PET-OMat-S (machine-learned potential) run on PdNiP (P6̄2m) finished: mean atomic volume = 12.7 Å³/atom
rSCAN run on Ti₂GeSi₃ (P2/c) finished: DOS within ~0.4 eV of E_F = 0.345 states/eV per atom
WC run on Y2O2Se (P-3m1), on the lattice of La2O2Se finished: calculated minimum direct energy gap = 1.785 eV
PBEsol run on CrTiN₂ (P4/mmm) finished: magnetic moment per atom = 0.59 μB per atom
PBEsol run on Ba₃ReH₇ (P6₃/mmc) finished: harmonic mean of the directional hole effective masses = 1.865 m_0
PBE run on TiSiO4 (Cmmm) finished: m_e* = 0.83 m_0
LDA run on La₂Ag₄AlGa (R3̄m) finished: DOS within ~0.2 eV of E_F = 0.411 states/eV per atom
r²SCAN run on Fe₅Pt₂Ni₃ (P2/m) finished: magnetic moment per atom = 1.73 μB per atom
r²SCAN run on YInAlGaO₆ (R3), (0001) biaxial strain, ε = +1% finished: lattice strain Δd/d_0 of the (0001) planes = -0.815 %
rigid-ion Morse (force field) run on Ti₂Sn₃O₁₀ (Cmmm) finished: mean atomic volume = 11.3 Å³/atom
PBE+U run on KLaTi₂O₆ (P4/mmm) finished: calculated minimum direct energy gap = 2.500 eV
HSE06@PBE run on CsRbClI (R3m) finished: calculated E_gap = 4.73 eV
PET-OMat-S (machine-learned potential) run on Cd₅Hg₃S₇Se (R3m), uniaxial strain ε = +4.5% along [0001] finished: mean atomic volume = 27.4 Å³/atom
rev-vdW-DF2 run on GeBiSb₃Te₇ (P3m1), (0001) biaxial strain, ε = -1.2% finished: calculated E_gap = 0.23 eV
SCAN run on Ag3Sb (Pmm2), +1% biaxial strain in the (001) plane, other dimensions held finished: DOS within ~0.2 eV of E_F = 0.276 states/eV per atom
r²SCAN run on TiSi (titanium monosilicide) (Cmmm), (100) biaxial strain, ε = +2% finished: DOS within ~0.2 eV of E_F = 0.548 states/eV per atom, mean in-plane stress σ_∥ (positive = tensile) = 3.853 GPa
TPSS run on SiSn (R-3m) finished: mean atomic volume = 27.6 Å³/atom
PBEsol run on Sr₂RuNbO₆ (C2/m) finished: DOS within ~0.2 eV of E_F = 0.335 states/eV per atom, spin polarisation in the vicinity of the Fermi level = -72.30 %, maximum site-projected spin moment = 0.747 μB
GFN1-xTB (tight binding) run on Co3NiGeSi3 (R3), +2.25% shear strain between [11-20] and [1-100] finished: energy relative to the unstrained structure = 1.255 meV atom⁻¹, stress in shear = 1.486 GPa
PBE run on spinel MnIn₂O₄, (001) biaxial strain, ε = -1.5% finished: calculated E_gap = 0.15 eV
SCAN run on Pb₂LaTaO₆ (P4/mmm) (remark: doubtful: it includes the strain energy of another functional's geometry) finished: E_form = -2.15 eV per atom
PET-OMat-S (machine-learned potential) run on Zr₂WGe₆ (C222), [100], [010] shear strain component = +1.5% finished: energy relative to the unstrained structure = 1.060 meV atom⁻¹, stress in shear = 1.310 GPa
r2SCAN+rVV10 run on Al₂PSb (P4̄m2) finished: E_form = -0.40 eV per atom
PET-OMAD-S (machine-learned potential) run on Pb2Ge3Si3 (Cm) finished: mean atomic volume = 25.4 Å³/atom